α-cristobalite SiO2(101) with single silanols (one OH per surface Si) at 4.9 per nm², reaction O-SiMe3* + Ti(OiPr)4 → O-Ti(OiPr)3* + SiMe3(OiPr) (inhibitor's displacement; following O-H* + SiMe3(NMe2) → O-SiMe3* + HNMe2; the grafted Si is bonded to one O of the surface), surface cell area 1.63 nm²
functional: rev-vdW-DF2//r2SCAN+rVV10
remark: not checked against measurements; a higher saddle may lie on the way; a lower path may exist
energy barrier measured from the adsorbed state: 2.15 eV
apparent barrier referenced to separated reactants: 0.80 eV
reverse barrier height with respect to the products in their adsorbed state: 1.48 eV
overall energy barrier including desorption (largest rise from any state to a later one): 2.15 eV